Task: estimate the r2SCAN result for Ta–Co–W glass (76 at.% Ta, 13 at.% Co and 11 at.% W) (remark: a learned potential made the glass).
Answer: density 15.910 g/cm³, mean coordination 12.667, mean bond length 2.926 Å and formation energy 0.136 eV/atom

Q: What does r2SCAN+rVV10 give for Zn-In-Sn-O glass (cation ratio Zn:In:Sn = 75:17:8) (remark: a learned potential made the glass)?
A: The density is 5.99 g/cm³.

Q: What does r2SCAN+rVV10 give for tin gallium zinc oxide glass (Ga/(Sn+Ga+Zn) = 0.38, Zn/(Sn+Ga+Zn) = 0.09) (remark: a learned potential made the glass)?
A: The density is 6.17 g/cm³.

Q: What does r2SCAN+rVV10 give for lanthanum silicon oxide glass (Si/(La+Si) = 0.39) (remark: a learned potential made the glass)?
A: The density is 5.122 g/cm³, the Young's modulus is 80.763 GPa, the mean coordination of the cations is 5.972, the mean bond length is 2.284 Å and the formation energy is -3.518 eV/atom.